Computed values

When the (100) facet of tetragonal ordered Mg0.8Zn0.2Se (space group I-4m2) (8.3 Å film) is calculated with hybrid DFT (HSE06), the calculated lowest direct band-gap energy E_dir is 3.508 eV.

When tetragonal AlGaTe5 (space group I-4) is calculated with PBEsol+D3(BJ), the bulk modulus is 36 GPa.

When a neutral native P interstitial in rhombohedral Al6BP7 (space group R3m) (42-atom cell, from the pure elements) is calculated with hybrid DFT (HSE06) (remark: doubtful: it includes the strain energy of another functional's geometry), the E_form is 0.29 eV.

We ran HSE03 on a sheet of Cl2HfS2 and found that its ionization potential is 6.64 eV.